DFT results

crystal & symmetry & case & method & remark & result \\
\hline
epitaxial Zr strained to the in-plane lattice of Mo(100) & - & - & rev-vdW-DF2 & the same calculation in r2SCAN+rVV10 missed its lab check on wetting & energy per atom to add ML 1, referenced to strain-free bulk metal (negative if wetting) -1.22 eV; incremental formation energy per atom of layer 2 vs. unstrained bulk metal 0.09 eV; incremental formation energy per atom of layer 3 vs. unstrained bulk metal 0.01 eV; change in surface energy on adding the first monolayer, relative to the bulk metal -1.97 J/m2; per-atom atomization energy of the first adsorbed monolayer, to free atoms and the bare substrate 7.57 eV; energy per atom to bury the first monolayer beneath the top substrate layer 1.56 eV \\
amorphous indium gallium zinc oxide (In:Ga:Zn = 1:1:2 in atomic ratio) with interstitial oxygen & - & at a site where it rests at charge 0 as a peroxide ion, with O bonded to Ga at 1.97 Å, Ga at 2.05 Å, and O bonded to Ga at 1.92 Å, Zn at 1.95 Å, Fermi level at the conduction band minimum, against ½O2 & r²SCAN & a learned potential made the glass; not checked against measurements, and a related check on crystals missed; a single hole may be bound too weakly; one site in one model; includes a lasting rearrangement of the glass & charged-state formation energy (q = -1) 0.21 eV \\
polar o-phase (Pca21) Hf₀.₅Zr₀.₅O₂ (001) film with 6 layers of metal ions and vacuum on both sides & - & polar direction c, Hf/Zr/Hf/Zr plane sequence, per 26 Å² cell the positive face gains 1 F⁻ and the negative face has as many O replaced with F & one-shot HSE06 on r²SCAN+rVV10 orbitals and geometries & this method missed its lab check; the k-mesh can miss a band edge & IP (bulk VBM, P⁺ surface) 7.52 eV; IP (bulk VBM, P⁻ surface) 8.45 eV \\
amorphous Si3N4 with 4.3 NH2 and 4.3 NH per nm² & - & reaction N-H* + Hf(OtBu)4 → N-Hf(OtBu)3* + tBuOH (Hf(OtBu)4 = tetrakis(tert-butoxo)hafnium) at a full inhibitor layer of acetic acid (bound by AcOH + NH2* → C2H3O2* + NH3; 4.3 per nm²), less one molecule per cell,, 1.16 nm² cell, gas at 10 Pa & transition-state theory on rev-vdW-DF2//r²SCAN+rVV10 & not checked against measurements; its edge-sharing tetrahedra may be unusually reactive; one patch of a glass that a learned potential made; the slab has a lower form; with estimated vibrations & log10 kr (reverse reaction, kr in s⁻¹) at 250 °C 10.5; log10 of the probability of reaction per gas-surface collision at 250 °C -24.9 \\
PFO adsorbed on the Ru (0001) facet & - & - & optB88-vdW//rev-vdW-DF2 & the same calculation in rev-vdW-DF2 missed its lab check & reaction energy of formation from gaseous H₂O, PH₃, HF and H₂ -2.68 eV \\
AlMe2Cl on clean Ta(110) & - & undissociated, 0.81 molecules/nm² & r²SCAN+rVV10 & at best metastable, as a reacted form is lower in r2SCAN+rVV10 & net charge of the adsorbed species by Bader partitioning -0.64 e; ΔΦ -0.39 eV \\
magnesium- and vanadium-codoped wurtzite AlN, with 16.7% and 8.33% of cation sites occupied, respectively & - & σ = 0, single SQS configuration, Al₃₆Mg₈V₄N₄₈ & r²SCAN+rVV10 & - & average Born dynamical charge of N transverse to the c axis -2.54 e; mean c-axis Born effective charge of N -2.71 e \\
AlCl3 adsorbed on fluorinated anatase TiO2(001), with 4.7 terminal F per nm² & - & undissociated, 0.78 molecules/nm² & RPBE-D3//r²SCAN+rVV10 & not checked against measurements; the real surface's reconstruction is left out; counts from the monomer, though the vapour can be largely dimers & adsorption energy E_ads (negative = exothermic) -0.95 eV \\
S substituting for Sc at the coincidence interface of Al3Sc(111) with O-terminated α-quartz SiO2(0001) & - & substituting for Sc 0.9 Å from the interface plane, one solute atom per 0.87 nm², matched at 3:4 surface cells, rotated by 30°, SiO2 strained by 1.7% and 1.7% & r²SCAN & not checked against measurements; an idealized interface, with no sites tried inside the SiO2; the partner has distorted; a lower structure may exist; the solute relaxes over 1 Å off that site & solute segregation energy, referenced to a substitutional site in bulk Al₃Sc (negative values favour segregation) -1.96 eV \\
S substituting for Si at the coincidence interface of C54 TiSi2(001) with two sheets of graphene & - & substituting for Si 1.4 Å from the interface plane, one solute atom per 0.59 nm², matched at 1:4 surface cells, rotated by 0.1°, graphene strained by -2.8% and -3.4%, with a the shortest axis and c the longest & r²SCAN+rVV10 & not checked against measurements; an idealized interface, with no sites tried inside the graphene; the solute relaxes over 1 Å off that site & solute segregation energy, referenced to a substitutional site in bulk TiSi₂ (negative values favour segregation) 0.12 eV \\
romarchite (SnO) & - & point defect Siᵢ, chemical potentials referenced to the elemental phases & rev-vdW-DF2 with HSE06 band edges & an unsure finite-size correction; a lower state may be missing; not checked against measurements & E_form (EF at midgap) 1.58 eV; thermodynamically stable charge state at EF = E_VBM + Eg/2 1 e \\
bilayer α-In₂Se₃ with oppositely polarized layers (tetrahedral sides outward) sliding from AbBcA BaCcB into AbBcA CbAaC registry & - & biaxial strain of -2%, stacking sequence read from the bottom up, capital letters denote anions & LDA & not checked against measurements; a layer's own planes slip at some shifts, so it may keep its form only by symmetry; a change to the β form may be easier than sliding & E_barrier for interlayer sliding 21.60 meV per unit cell; barrier height per unit area along the sliding path 1.638 meV Å⁻² \\
B4 Al₀.₈₃Sc₀.₁₇N with 2.08% cation deficiency and 2.08% nitrogen deficiency in the form of charge-compensating vacancies & - & σ = 0, single SQS configuration, Al₃₉Sc₈N₄₇ & HSE06 & the same calculation in r2SCAN+rVV10 missed its lab check & thickness-extensional coupling factor squared, k_t² 14.9 % \\
interstitial H near the Si(001)/HfO₂ interface & - & 3.7 Å into the Si from interface 1, the upper (001) face of Si against HfO2, bonded to 2 Si at charge +1, bonded to 1 Si at charge -1, Fermi level at the VBM of Si, against H2 molecules & r²SCAN & one site in one model; its depth differs with its charge; not checked against measurements & ΔHf (q = -1) 2.12 eV \\
In-Zn-O in the amorphous phase (In:Zn at. ratio 1:1) & - & interstitial H (charge 0; as H on metal; nearest metals Zn at 1.8 Å, Zn at 1.8 Å, Zn at 2.9 Å, Zn at 3.1 Å and In at 3.6 Å) & LAK on r²SCAN geometries & not checked against measurements; a learned potential made the glass; this form is never the stable one in HSE06 & root-mean-square width of the entire electron spin resonance spectrum arising from indium, gallium and hydrogen hyperfine interactions 15.5 mT; second-moment width √M2 of the full In, Ga and H ESR hyperfine envelope omitting the nucleus with the largest share of M2 9.0 mT; effective fraction of the ~160-atom cell over which the spin is delocalised (participation ratio) 0.046 \\
amorphous SiO2 with 4.1 OH per nm² & - & reaction [CHO2]* + Hf(NMe2)4 → NMe2* + [CHO2]Hf(NMe2)3 (Hf(NMe2)4 = tetrakis(dimethylamido)hafnium) at a full inhibitor layer of HCOOH (bound by HCOOH + OH* → CHO2* + H2O; 4.1 per nm²), 1.45 nm² cell, gas at 10 Pa & transition-state theory on ωB97M-V//r²SCAN+rVV10 & not checked against measurements; an unconfirmed saddle; one patch of a glass that a learned potential made; the slab has a lower form; with estimated vibrations & log₁₀ of the net reaction rate per surface site (s⁻¹) at 150 °C, side reactions ignored -8.1; log₁₀ of the net reaction rate per surface site (s⁻¹) at 250 °C, side reactions ignored -7.6; log₁₀ of the net reaction rate per surface site (s⁻¹) at 350 °C, side reactions ignored -7.2 \\
amorphous MoO₃ with 4.1 × 10¹⁴ OH/cm² (model of Mo native oxide) & - & reaction O-H* + Ru(tmm)(CO)3 → O-Ru(CO)3(tmm·H)* (Ru(tmm)(CO)3 = tricarbonyl(trimethylenemethane)ruthenium) at a full inhibitor layer of acetic acid (bound by AcOH + OH* → C2H3O2* + H2O; 4.1 per nm²), less one molecule per cell,, 1.46 nm² slab cell, gas phase at 10 Pa & transition-state theory on optB88-vdW//r²SCAN+rVV10 & not checked against measurements; a structure isn't fully relaxed; from a constrained structure, not a true saddle; one patch of a glass that a learned potential made; the reference layer relaxed to a lower form; with estimated vibrations & kB T² d ln k/dT for the reaction from the adsorbed state at 250 °C 0.96 eV; log10 of the first-order rate constant for reaction of the adsorbed species, in s⁻¹, at 250 °C 3.9; log10 kr (reverse reaction, kr in s⁻¹) at 250 °C 2.9; log10 of the forward turnover frequency in s⁻¹ at 250 °C, neglecting the reverse reaction -3.7 \\
InGaZnO₄ (amorphous, quench rate = 270 K/ps) & - & In atom (bonded to 5 O; to 4 O without the defect; 2.67 Å from the defect) at interstitial H (charge +1; as a hydroxyl; nearest metals Zn at 2.6 Å, In at 2.6 Å, In at 2.7 Å, Ga at 3.4 Å and Ga at 3.4 Å) & HSE06 on r²SCAN geometries & such values missed their lab check, which had only other elements; a learned potential made the glass & QCC C_Q for In-115 -320 MHz \\
dissociation of adsorbed MoOCl into adsorbed MoCl and O on O-precovered Mo(110) (10.7 O atoms per nm²) & - & in-plane cell area 1.12 nm² & harmonic transition-state theory on optB88-vdW//rev-vdW-DF2 & the same calculation in rev-vdW-DF2 missed its lab check on clean surfaces' barriers; the layer rearranges into a higher form than its reference, and a lower one may exist; the layer has a lower arrangement that the search missed; the barrier may be too high, as the path starts above the reactants' lowest state; the saddle has no imaginary mode on a rigid slab; may be too fast, as any rise to the separated fragments isn't counted & log₁₀ of the forward rate constant kf (s⁻¹) at 200 °C 1.6; log₁₀ of the forward rate constant kf (s⁻¹) at 300 °C 3.7; log₁₀ of the forward rate constant kf (s⁻¹) at 400 °C 5.1 \\
monoclinic HfO2 & P21/c & Cu on Hf's site, charge -1, spin 1, about C1 symmetry, nucleus: Hf with 7 O at 2.03 to 2.26 Å, 3.79 Å from the atom with the most spin & HSE06 & hardly checked against measurements for such a metal; the ground state is unsure; the isotropic part lacks core polarization & principal component of A(¹⁷⁷Hf) with the smallest absolute value 12.1 MHz; ¹⁷⁷Hf principal hyperfine coupling constant (middle by magnitude) 12.4 MHz; principal component of A(¹⁷⁷Hf) with the largest absolute value 16.3 MHz \\
corundum (Al₂O₃) & - & point defect As_O, defect charge -1, concentration 1e20 cm⁻³, carrier-phonon scattering not included & HSE06 (partly with r²SCAN force constants) + T-matrix and Boltzmann transport & the same calculation in r2SCAN missed its lab check on dopants that give free carriers; the defect's scattering is probably a little low & in-plane (⊥ c) lattice thermal conductivity at 300 K 23.9 W/(m K); c-axis lattice thermal conductivity κL at 300 K 24.4 W/(m K) \\
one Au atom on suspended graphene bearing a triple-vacancy defect & - & relaxed adsorption geometry & r²SCAN+rVV10 & this method missed its lab check & vertical distance from the sheet midplane 0.00 Å \\
Au & Fm-3m & O trapped at a vacancy, O next to 3 Au, including the vacancy's formation, O taken from O2 gas & RPBE on rescaled r²SCAN geometries & not checked against measurements & solution energy E_sol excluding zero-point energy 1.42 eV; dissolution energy with r2SCAN zero-point correction 1.42 eV \\
gas-phase reaction NiCp2 → NiCp + Cp & - & - & a collision-limit estimate on PBE0-D3(BJ) & not checked against measurements & log10 of an upper bound on the high-pressure rate constant in s⁻¹ at 200 °C -17.4; log10 of an upper bound on the high-pressure rate constant in s⁻¹ at 300 °C -10.8; log10 of an upper bound on the high-pressure rate constant in s⁻¹ at 400 °C -6.2 \\
reaction GaFI(g) → GaF(g) + I(g) & - & - & r²SCAN-D4//ωB97X-D3(BJ) & not checked against measurements & bond dissociation energy at 0 K 0.98 eV \\
O₂ molecule at an interstitial site in amorphous InGaZnO with an In:Ga:Zn ratio of 4:1:1 & - & at a void-edge site hosting molecular O₂ (S = 1) at q = 0, neither O coordinated to a metal & HSE06 (relaxed in HSE06) & a learned potential made the glass; not checked against measurements, and a related check on crystals missed; one site in one model & Ec − ε(0/−2) 0.80 eV; Ec − ε(0/−1) 0.82 eV; Ec − ε(−1/−2) 0.78 eV \\
N at the coincidence interface of Cu(111) with N-terminated WC-type TaN(0001) & - & site of lowest segregation energy, one solute atom per 0.66 nm², near-coincidence match of 4:3 surface cells, in-plane rotation 30°, misfit accommodated by straining TaN -0.6% and -0.6% & r²SCAN & an idealized interface, with no sites tried inside the TaN & nearest Cu neighbour distance from the N solute 1.93 Å; QTAIM charge of the N solute -1.25 e; N solute Voronoi volume 7.2 Å^3 \\
the product complex of the gas-phase protolysis Rh(acac)3 + HCl → Rh(acac)2Cl + Hacac & - & singlet; Hacac: acetylacetone (enol), acac: acetylacetonate & PW6B95-D3(BJ)//ωB97X-D3(BJ) & not checked against measurements & H_rel (298 K, separated reactants as zero) -30.7 kJ mol⁻¹ \\
gas-phase dissociative electron attachment e⁻ + MeOCH2CH2OMe → CH3OCH2CH2O⁻ + CH3 & - & parent molecule: 1,2-dimethoxyethane & ωB97M-V//ωB97X-D3(BJ) & not checked against measurements & minimum energy thermochemically required for the reaction at 0 K 1.63 eV \\
atomic nitrogen adsorbed as a layer on Si-terminated Mo₅Si₃(110) & - & in-plane cell area 1.01 nm² & r²SCAN+rVV10//rev-vdW-DF2 & not checked against measurements; the surface itself rearranges; lies above a mixture of thinner and denser layers in rev-vdW-DF2 & mean reaction energy per adsorbate for forming the adlayer from N₂(g), at 9.9 nm⁻² -0.59 eV; mean reaction energy per adsorbate for forming the adlayer from N₂(g), at 11.9 nm⁻² -0.77 eV; mean reaction energy per adsorbate for forming the adlayer from N₂(g), at 13.9 nm⁻² -0.86 eV; mean reaction energy per adsorbate for forming the adlayer from N₂(g), at 16.9 nm⁻² -0.75 eV \\
gaseous Sn(OH) & - & - & PBE0-D3(BJ) & - & electric dipole moment 1.52 D; energy of the highest occupied molecular orbital -4.66 eV; theoretical HOMO-LUMO energy gap 2.07 eV; zero-point energy (ZPE) 31.2 kJ mol⁻¹; entropy at 298 K and standard pressure 260 J/(mol K); calculated harmonic wavenumber of the strongest IR absorption band 593 cm⁻¹ \\
amorphous In-Ga-Zn-O (In:Ga:Zn = 2:1:1) & - & metal atom (of those within 4 Å) whose 1s level changes most at an O vacancy (charge +2) & r²SCAN & such values missed their lab check; a learned potential made the glass; some sites aren't minima in HSE06; most sites include a lasting rearrangement of the glass & ⁶⁷Zn nuclear quadrupole coupling constant C_Q (mean absolute value, 9 sites with Zn in that position) 31.6 MHz; smallest absolute ⁶⁷Zn NQCC (C_Q) of 9 sites with Zn in that position 17.5 MHz; upper end of the range of ⁶⁷Zn C_Q magnitudes across 9 sites occupied by zinc 60.6 MHz; standard deviation (1σ) of the magnitude of the ⁶⁷Zn quadrupolar coupling constant C_Q over 9 Zn sites 15.4 MHz \\